Simulation summary

a 4-atom Bi cluster on Si(100)-(2×1), with one H on each dimer atom, lowest heaped or upright form by r2SCAN+rVV10 => d_min(Bi-Bi) in the cluster 2.98 Å, distance to the nearest surface H atom 3.07 Å, Bader net charge on the supported cluster (positive = electron-deficient) 0.11 e, Σm_Hirshfeld over the cluster atoms (spin only) 0.0 μB, metal–support adhesion energy of the whole cluster, with the free cluster held in its adsorbed shape (positive if bound) 0.47 eV
(10-10) 180° domain wall decorated with a nitrogen vacancy in wurtzite AlN, IDB* (zigzag) domain wall, total defect charge q = +3, one per 185 Å² of wall area, no bowing or kinks during wall motion by r2SCAN on r2SCAN+rVV10 geometries (remark: not checked against measurements) => pristine-wall migration barrier for the same area of wall 6.017 eV
star-C4 adsorbed on Co/Si-terminated CoSi(100), star-C4: three bare carbon atoms around a fourth by rev-vdW-DF2 => net Bader charge of the adsorbate -3.42 e, work function change upon adsorption at one adsorbate per 1.17 nm² 0.16 eV, highest harmonic wavenumber of the adsorbate 1143 cm^-1
ionizing collision of an electron with a free PCl molecule yielding P + Cl⁺ + 2e by PBE0-D3(BJ)//ωB97X-D3(BJ) (remark: not checked against measurements) => thermochemical threshold at 0 K 16.45 eV
anatase TiO2 in I4_1/amd, No. 141, bismuth incorporated on the titanium sublattice by DD-RSH-CAM (remark: spin-orbit coupling matters here, and is left out; this method missed its lab check) => (1-/1+) thermodynamic transition level above the valence band edge 3.22 eV, (1-/1+) thermodynamic transition level below the conduction band edge 1.44 eV
amorphous Si3N4 with surface densities of 4.3 NH2 and 4.3 NH per nm², MoOF4 adsorbed on a full inhibitor layer of acetylacetone (enol) (bound by Hacac + NH2* → C5H7O2* + NH3; 3.4 per nm²), lateral cell area: 1.16 nm² by optB88-vdW//r2SCAN+rVV10 (remark: not checked against measurements; one patch of a glass that a learned potential made; the slab has a lower form) => non-dissociative adsorption energy (negative if bound) -1.28 eV
monoclinic HfO2(001) between Ti3AlC(001) electrodes, model's 40 Hf atoms bonded to seven O in the monoclinic HfO2(001) in a stack by PBEsol on r2SCAN geometries (remark: atoms' shifts narrowly missed their lab check; one small model of the interface; the stack's own moments are left out; the shift's zero is unsure by a few tenths of an eV; the frozen core made Hf's shifts 21% too large in test molecules) => mean Hf 4f core-electron binding energy (CEBE) shift in the initial-state picture, relative to the mean CEBE 3–5.5 Å from the metal in monoclinic HfO2(001) 0.11 eV, min. initial-state Hf 4f BE shift vs. the mean line in m-HfO2(001) at 3–5.5 Å from the metal -0.07 eV, maximum initial-state (IS) Hf 4f core-level binding-energy shift, with zero at the mean line 3–5.5 Å into the monoclinic HfO2(001) from the metal 0.32 eV
amorphous In-Ga-Zn-O (In:Ga:Zn = 2:1:3), O atom (bonded to 2 In and 1 Ga; 3.99 Å from the defect) at an O vacancy (charge +2; the missing O was bonded to 1 In, 1 Ga and 2 Zn; nearest metals Zn at 2.1 Å, Zn at 2.1 Å, In at 2.4 Å, Ga at 2.6 Å and In at 3.0 Å) by HSE06 on r2SCAN geometries (remark: such values missed their lab check; a learned potential made the glass) => nuclear quadrupole coupling constant C_Q of ¹⁷O 4.67 MHz
aqueous [As(C6H4O2)(OH)], trigonal pyramidal, singlet, ligand bound by 2 phenolic O; ligand, in any protonation state: catecholate by ωB97M-V/SMD//B3LYP-D4 with 12 explicit outer waters => total IAO charge on the outer water molecules -0.12 e
tetragonal PbTiO3 with a 180° domain wall parallel to (100), held at its room-temperature lattice by r2SCAN+rVV10 (remark: this method missed its lab check) => 2ξ (tanh wall profile) 3.6 Å
gas-phase dissociative ionization e⁻ + Nb(OMe)2 → Nb(OMe)⁺ + OCH3 + 2 e⁻ by r2SCAN-D4//ωB97X-D3(BJ) (remark: not checked against measurements) => thermochemical threshold at 0 K 11.15 eV
gas-phase reaction HF + cyclo[OSiH2OSiH2OSiH2OSiH2] → HOSiH2OSiH2OSiH2OSiH2F, second reactant: a molecular model of a siloxane ring of four Si; surface modeled: silica by transition-state theory with Eckart tunneling on r2SCAN-D4//ωB97X-D3(BJ) (remark: not checked against measurements) => log10 of the high-pressure-limit rate constant (cm³ molecule⁻¹ s⁻¹) at 100 °C -21.7, log10 of the high-pressure-limit rate constant (cm³ molecule⁻¹ s⁻¹) at 200 °C -19.9, log10 of the high-pressure-limit rate constant (cm³ molecule⁻¹ s⁻¹) at 300 °C -18.6, log10 of the high-pressure-limit rate constant (cm³ molecule⁻¹ s⁻¹) at 400 °C -17.7
short-circuited Mo(110)/Pca2_1-Hf0.5Zr0.5O2(001)/Mo(110) heterostructure, 8 cation planes thick, ordered alloy, bcc Mo strained to fit the film, abrupt single-domain model, polarization counted from cubic fluorite, with 1 O removed for each outermost cation at its top interface, polarized toward the top interface by RPBE on r2SCAN+rVV10 geometries (remark: not checked against measurements; includes any change in the interface's reconstruction) => uncorrected energy cost of removing oxygen from the stoichiometric interface, with O2 at 0 K as reference 3.97 eV per O removed
a-WO3 with 4.1 OH/nm² (W native oxide model), reaction O-H* + Hf(NMe2)4 → O-Hf(NMe2)3* + HNMe2 (Hf(NMe2)4 = tetrakis(dimethylamido)hafnium) at a full inhibitor layer of bis(dimethylamino)dimethylsilane (bound by SiMe2(NMe2)2 + 2 H* → SiC4H13N* + C2H7N; 2.0 per nm²), less one molecule per cell,, A = 1.46 nm², P = 10 Pa by transition-state theory on rev-vdW-DF2//r2SCAN+rVV10 (remark: not checked against measurements; from a constrained structure, not a true saddle; one patch of a glass that a learned potential made; the true top may be higher; with estimated vibrations) => log10 of the site-normalised net rate (s⁻¹) at 150 °C, parallel reactions not considered -9.9, log10 of the site-normalised net rate (s⁻¹) at 250 °C, parallel reactions not considered -9.1, log10 of the site-normalised net rate (s⁻¹) at 350 °C, parallel reactions not considered -8.5
monoclinic Ga2O3, interstitial carbon, charge +4, Cs symmetry, local vibrational mode: the 3rd highest of 4 found about its light atoms, mostly of atoms other than the defect's C by r²SCAN (remark: further local modes may be missing) => modal KE fraction (O neighbour, 1.30 Å from defect C) 0.35, KE(O)/KE(mode) for O at 1.29 Å from defect C (higher ratio of 2 such atoms) 0.34, proportion of the vibrational mode's kinetic energy carried by an O neighbour 1.29 Å away from the C of the defect (lesser share of 2 such neighbours) 0.31
amorphous InGaZnO4 cooled from the melt at 270 K/ps, In atom (bonded to 6 O; 3.20 Å from the defect) at an O vacancy holding one H (charge +1; as H on metal; the missing O was bonded to 1 In and 2 Zn; nearest metals Zn at 1.8 Å, In at 2.2 Å, Zn at 2.3 Å, In at 2.8 Å and Ga at 3.1 Å) by LAK on r2SCAN geometries (remark: such values missed their lab check, which had only other elements; a learned potential made the glass; includes a lasting rearrangement of the glass) => indium-115 quadrupolar coupling C_Q -109 MHz
wurtzite Ga0.75Sc0.25N with In on 12.5% of the cation sites, stress-free, one quasi-random Ga30Sc12In6N48 cell, lowest unconstrained path found for polarization reversal in 48 formula units by HSE06 on r2SCAN+rVV10 geometries => computed bandgap energy (at the transition state) 2.99 eV
wurtzite ZnO in P63mc, F on O's site next to N on O's site, charge +1, spin 1/2, about Cs symmetry, nucleus: Zn with 1 N at 1.91 Å and 2 O at 1.92 Å, 1.91 Å from the atom with the most spin by r2SCAN on HSE06 geometries (remark: the isotropic part lacks core polarization) => a_iso(⁶⁷Zn) -32.3 MHz, ⁶⁷Zn dipolar hyperfine coupling T (A∥ = a_iso + 2T) -3.53 MHz
Al(CH3CH(CH2)CH3)2(EtCp) adsorbed on Al/Ir-terminated IrAl(110) by detailed balance with unit sticking on r2SCAN+rVV10//rev-vdW-DF2 (remark: the same calculation in rev-vdW-DF2 missed its lab check on binding energies) => log₁₀ of the desorption rate coefficient in s⁻¹ at 200 °C -20.6, log₁₀ of the desorption rate coefficient in s⁻¹ at 300 °C -13.2, log₁₀ of the desorption rate coefficient in s⁻¹ at 400 °C -8.1
surface of dried amorphous SiO2, with exposed Si atoms under strain and 1.4 free OH per square nanometre, C atom (bonded to 3 H and C; one of 2 alike) of intact adsorbed acetylacetone (enol), θ = 0.69 nm⁻² by PBEsol ΔSCF on r2SCAN+rVV10 geometries (remark: its lab check passed, but had no case like this; one small patch, and a learned potential made the glass; the surface is metastable, as it has a lower form; at best metastable, as a reacted form is lower) => C 1s core ionization energy (relative to the vacuum level of the surface with no adsorbate, calibrated using one experimental peak) 291.25 eV
gas-phase reaction Rh(MeCp)(chd) → Rh(MeCp) + chd, chd: 1,3-cyclohexadiene by rev-vdW-DF2//PBE0-D3(BJ) (remark: not checked against measurements) => enthalpy of reaction at 298 K 357.3 kJ mol⁻¹
single gas-phase pair of neutral Al and As atoms, lowest electronic state found, head-on collision, vs. center-of-mass energy by scalar-relativistic PBE0 (remark: not checked against measurements) => classical turning point at 1 eV 1.765 Å, classical turning point at 3 eV 1.657 Å, classical turning point at 10 eV 1.457 Å, classical turning point at 30 eV 1.206 Å, classical turning point at 100 eV 0.913 Å, classical turning point at 300 eV 0.692 Å
gaseous LuBr, name: lutetium monobromide by CCSD(T)//ωB97X-D3(BJ) (remark: not checked against measurements) => vertical IE 7.09 eV, adiabatic ionization potential 7.09 eV
gas-phase dissociation TeH(NEtMe)⁺ → TeH + NEtMe⁺ (rearranged) by ωB97M-V//ωB97X-D3(BJ) (remark: not checked against measurements; the ion is at best metastable) => dissociation energy at 0 K -0.63 eV
SiMe3F adsorbed on fluorinated monoclinic HfO2(-111), with 18.3 F per nm², molecularly adsorbed at 0.76 per nm² by r2SCAN+rVV10 (remark: the surface is metastable, as it has a lower form; a bond of the surface opens) => d_min(F_ads-Hf_surf) 2.22 Å, largest Si-F bond length change upon adsorption 0.088 Å, largest Si-C bond length change upon adsorption -0.015 Å
Hf4Al3 in P6/mmm, r2SCAN structure by LAK + Boltzmann transport with a constant mean free path (remark: the same calculation in r2SCAN missed its lab check; the mean Hall coefficient's sign depends on the scattering that is assumed; so anisotropic that a polycrystal's value can lie far from the mean) => ordinary Hall coefficient R0 at 295 K in a weak field parallel to a (negative for electron-like carriers) 6.07 ×10⁻¹⁰ m³/C, ordinary Hall resistivity per unit field ρH/B at 295 K for weak B along c (negative for electron-like conduction) -28.8 ×10⁻¹⁰ m³/C, ordinary RH at 295 K (low-field limit, directional average, negative if electron-like) -5.56 ×10⁻¹⁰ m³/C
bare Mo(110) slab, reaction MoCl5 → MoCl4* + Cl* at a full inhibitor layer of 3-hexyne (bound by hexyne → C6H9* + ½ H2; 3.3 per nm²), A = 1.54 nm², P = 10 Pa by transition-state theory on r2SCAN+rVV10 (remark: not checked against measurements; a product has no bond to the surface, and might desorb; each molecule is taken to wait as the bound ion; from a constrained structure, not a true saddle; the top may be a constrained point on the way into the layer; with estimated vibrations) => decadic logarithm of the reverse reaction rate constant, k in s⁻¹, at 400 °C 5.3
gas-phase reaction Rh(tfac)3 → Rh(tfac)2 + tfac, tfac: trifluoroacetylacetonato by ωB97M(2)//PBE0-D3(BJ) (remark: not checked against measurements) => bond-breaking enthalpy at 298 K 318.0 kJ mol⁻¹
gaseous NbMe5, name: pentamethylniobium by r2SCAN-D4//ωB97X-D3(BJ) (remark: not checked against measurements) => vertical IE 8.56 eV, adiabatic ionization potential 7.60 eV, vertical electron affinity 0.41 eV, AEA 0.75 eV, anion VDE 0.97 eV
Ru(0001) with 4.0 F/nm² on the terrace, etch step *RuO2F + *F → RuO2F2(g) (the Ru is an adatom, and takes F from the terrace), lateral cell area of 1.01 nm² by RPBE//r2SCAN+rVV10 (remark: not checked against measurements; the path was followed in a higher electronic state) => ΔE to the adsorbed final state, prior to desorption 0.39 eV, reaction energy of the product desorption step 2.93 eV
rhombohedral YOF, zirconium incorporated on the yttrium sublattice by r2SCAN with HSE06 band edges (remark: less sure for a partly filled d or f shell; a charge may not be stable; the carriers may be the host's own; the host's gap may be too narrow; this method missed its lab check) => (3-/2-) thermodynamic transition level above the valence band edge 6.44 eV, (3-/2-) thermodynamic transition level below the conduction band edge 0.20 eV
the reaction SiC* → C* + Si* on Si-terminated PtSi(011) (axes b < a < c) by rev-vdW-DF2 (remark: this method missed its lab check) => activation barrier relative to the adsorbed reactant 1.21 eV